An Al atom (bonded to 5 O at 1.76 to 2.09 Å; 0.3 Å into the amorphous In3GaZn2O8 from the interface) in a stack of amorphous Al2O3 on amorphous In3GaZn2O8 was studied in HSE06 ΔSCF (remark: atoms' shifts narrowly missed their lab check; one small model of the interface; the frozen core made Al's shifts 12% off in test molecules; includes this model's interface dipole), where its Al 2p BE shift (reference: mean peak position inside the amorphous Al$_{2}$O$_{3}$ film) equals -0.38 eV.
One H2O molecule in non-crystalline SiO$_{2}$ of normal mass density from a bond-switching simulation (transition state at a single cell's bottleneck: centre to nearest atom of the empty glass 2.47 Å, shortest guest–glass separation H···O 1.75 Å) was studied in r²SCAN+rVV10 (remark: the glass is a bond-switching model; a lower path may be missing), where its largest harmonic wavenumber of the guest species with the host immobilized equals 3810 1/cm, its 2nd highest harmonic normal-mode frequency of the gas species with the glass network fixed equals 3730 1/cm, its 3rd largest harmonic wavenumber of the guest species with the host immobilized equals 1640 1/cm, its 4th highest guest harmonic frequency in the frozen-host approximation equals 510 1/cm, its 5th highest guest harmonic frequency in the frozen-host approximation equals 420 1/cm and its 6th highest guest harmonic frequency in the frozen-host approximation equals 330 1/cm.